First-principles data

## CdGeSn4S3Se3 (P2/m)
PBEsol results
remark: doubtful: the cell and its end members may not have kept one structure
mixing energy relative to Cd2Sn4S3Se3 and Ge2Sn4S3Se3 in the P2/m structure: 3.710 meV per atom